Within HSE06, SnGa5Ba5 (P-6m2, hexagonal) (+3.6% isotropic strain within the (0001) plane) is found to have a volume of 32 Å³/atom.

Within LAK, Cr2VTiN4 (Pmmm, orthorhombic) (at a pressure of 6 GPa) is found to have a density of states within about 0.2 eV of the Fermi level of 0.455 states/eV per atom, a spin polarisation near the Fermi level of 5.51 % and a largest spin moment on one atom of 2.680 μB.

Within GFN1-xTB (tight binding), TiWS4 (P-6m2, hexagonal) (remark: doubtful: it relaxed to a cell whose proportions differ from the given one's by over 8%) is found to have an elastic constant C33 of 83.37 GPa, an elastic constant C44 of 4.71 GPa and a Poisson's ratio (Hill average) of 0.328.

Within HSE06, MnCs2F6 (P-3m1, trigonal) (+1% isotropic strain within the (0001) plane) is found to have a net moment of 0.3 μB/atom.